Calculated properties

formula; system; theory; remark; result
the aqueous cleavage of the Si-Ge bond of Si(OSiH3)(GeH3)2-GeH3 (a cluster model of SiGe under its native oxide) by HF2⁻; 3 further explicit waters, etchant at 1 mol/L, associative path; r2SCAN-D4/SMD//B3LYP-D4; this method missed its lab check; "ΔG‡ of TS4 measured from the separated reactants at 25 °C (step with 2 H transfers) 45.5 kJ mol⁻¹; Gibbs free energy of the product complex relative to the separated reactants at 25 °C -65.5 kJ mol⁻¹"
neutral Si–N hydrolysis of Si(NH2)F2-NHSiH3 (Si3N4 cluster model) in water; extra explicit H2O: 3, medium: pure water, mechanism: associative; LC-ωPBE-D3(BJ)/SMD//B3LYP-D4; this method missed its lab check; "Gibbs energy of the Si–O bond-forming transition state TS4 referenced to infinitely separated reactants at 25 °C 10.3 kJ mol⁻¹; ΔG_IM4 relative to the sum of the isolated reactants (adduct, T = 25 °C) -0.9 kJ mol⁻¹; free energy ΔG of the fifth activated complex (2 hydrogen transfers) relative to the separate reactants at 25 °C 16.5 kJ mol⁻¹; G_rel of the 5th intermediate (adduct, T = 25 °C, referenced to separated reactants) -48.3 kJ mol⁻¹; free energy of the sixth transition state (Si-N bond breaking) relative to the isolated reactants at 25 °C -23.1 kJ mol⁻¹; Gibbs free energy of the product complex relative to the separated reactants at 25 °C -57.2 kJ mol⁻¹"
the aqueous cleavage of the Si-N bond of SiF3-N(SiH3)2 (a cluster model of silicon nitride) by H2F3⁻; 3 further explicit waters, etchant at 1 mol/L, associative path; ωB97M-V/SMD//B3LYP-D4; "this method missed its lab check; no saddle was found, so a constrained structure stands in for it"; G(TS4) − G(separated reactants) for Si-N cleavage at 25 °C -57.1 kJ mol⁻¹
H3PO4-assisted Si(NH2)2(OH)-N(SiH3)2 + H2O reaction (aqueous Si–N cleavage, silicon nitride cluster model); explicit solvation by 3 further H2O, 1 mol dm⁻³ etchant, by an associative mechanism; PBE0-D3(BJ)/SMD//B3LYP-D4; "this method missed its lab check; in ωB97M-V/SMD it lies below a neighboring minimum, so is no barrier from that side"; "free energy of the H-transfer transition state TS4 relative to the isolated reactants at 25 °C -58.7 kJ mol⁻¹; Gibbs energy of the seventh transition state relative to the separated reactants (H transfer, 25 °C) -9.2 kJ/mol"
Si nitride Si-N bond cleavage by NH2O⁻ (SiF3-NHSiH3 cluster, aqueous phase); explicit solvation by 3 further H2O, 1 mol dm⁻³ etchant, by an associative mechanism; LC-ωPBE-D3(BJ)/SMD//B3LYP-D4; "this method missed its lab check; in ωB97M-V/SMD it lies below a neighboring minimum, so is no barrier from that side"; "free energy of the H-transfer transition state TS4 relative to the isolated reactants at 25 °C -38.3 kJ mol⁻¹; G_rel (TS5, H transfer, 25 °C, zero at separated reactants) -57.2 kJ mol⁻¹"
aqueous cleavage of the Si-O bond of SiF3-OAs(OH)2 (a cluster model of arsenic-doped oxide) by water (helped by H3PO4); explicit solvation by 3 further H2O, 1 mol dm⁻³ etchant, by an associative mechanism; ωB97M-V/C-PCM//B3LYP-D4; "this method missed its lab check; in ωB97M-V/SMD it lies below a neighboring minimum, so is no barrier from that side"; G(TS4) − G(separated reactants) for Si-O cleavage at 25 °C 29.1 kJ mol⁻¹
the aqueous oxidation of the Ge-Si bond of Ge(OH)2F-SiH3 (a cluster model of SiGe) by HO2⁻; 3 further explicit waters, etchant at 1 mol/L, multistep oxidation; ωB97M-V/C-PCM//B3LYP-D4; this method missed its lab check; "Gibbs energy of the fourth transition state relative to the separated reactants (Si-O forms and 2 H transfers, 25 °C) -39.2 kJ/mol; Gibbs energy of the fourth intermediate relative to the separated reactants (with the bond broken and nothing in its place, 25 °C) -72.1 kJ/mol; Gibbs energy of the fifth transition state relative to the separated reactants (Si-O breaks and H transfer, 25 °C) -71.3 kJ/mol; Gibbs energy of the fifth intermediate relative to the separated reactants (with the bond broken and nothing in its place, 25 °C) -113.7 kJ/mol; Gibbs energy of the sixth transition state relative to the separated reactants (Ge-O forms, O-O breaks and H transfer, 25 °C) -27.2 kJ/mol; Gibbs free energy of the product complex relative to the separated reactants at 25 °C -503.7 kJ mol⁻¹"
acid hydrolysis of the Si–O bond in the SiO2 cluster model SiF3-OSi(OH)2F by aqueous H3O⁺; explicit solvation by 3 further H2O, 1 mol dm⁻³ etchant, by an associative mechanism; r2SCAN-D4/SMD//B3LYP-D4; "this method missed its lab check; probably too high, as the hydronium must stay beside the bond"; "G(TS4) − G(separated reactants) for Si-O cleavage at 25 °C 62.3 kJ mol⁻¹; Gibbs free energy of the product complex relative to the separated reactants at 25 °C 44.7 kJ mol⁻¹"
the aqueous cleavage of the Si-N bond of SiF3-NHSiH3 (a cluster model of silicon nitride) by NH3; 3 further explicit waters, etchant at 1 mol/L, associative path; ωB97M-V/C-PCM//B3LYP-D4; this method missed its lab check; "G(TS4) − G(separated reactants) for Si-N cleavage at 25 °C -6.4 kJ mol⁻¹; Gibbs free energy of the product complex relative to the separated reactants at 25 °C -28.4 kJ mol⁻¹"
the aqueous cleavage of the Ta-O bond of TaO(OH)2-OTaO(OH)2 (a cluster model of Ta2O5) by H2O2 (keeping its O-O bond); 3 further explicit waters, etchant at 1 mol/L, a path on which the metal first binds the new group; ωB97M-V/SMD//B3LYP-D4; "this method missed its lab check; includes the metal's uptake of water; the metal may hold too few waters; forms with a further bridge, which can be much lower, were left out"; "ΔG‡ of TS4 measured from the separated reactants at 25 °C (step with 2 H transfers) -51.2 kJ mol⁻¹; Gibbs energy of the fourth intermediate relative to the separated reactants (with the bond whole and a new group other than water on the metal, 25 °C) -97.0 kJ/mol; Gibbs energy at 25 °C of the fifth transition state, in which the tantalum–oxygen bond breaks, measured from the separate reactants -43.5 kJ mol⁻¹; Gibbs free energy of the product complex relative to the separated reactants at 25 °C -57.1 kJ mol⁻¹"
NH3-promoted aqueous-phase hydrolysis of the In-As linkage in the In(OH)2(H2O)-AsH2 cluster representing InAs; with 3 extra explicit water molecules and 1 M etchant, route where the new group first attaches to the metal; r2SCAN-D4/SMD//B3LYP-D4; "this method missed its lab check; in ωB97M-V/SMD it lies below a neighboring minimum, so is no barrier from that side; includes the metal's uptake of water; the metal may hold too few waters"; G(TS4) − G(separated reactants) for In-As cleavage at 25 °C 33.4 kJ mol⁻¹
the aqueous cleavage of the Si-O bond of Si(OH)F2-OSiH3 (a cluster model of SiO2) by F⁻ with NH4⁺; 3 further explicit waters, etchant at 1 mol/L, its parts already together, associative path; r2SCAN-D4/SMD//B3LYP-D4; "this method missed its lab check; the vibrations don't confirm a saddle"; G(TS4) − G(separated reactants) for Si-O cleavage at 25 °C 28.9 kJ mol⁻¹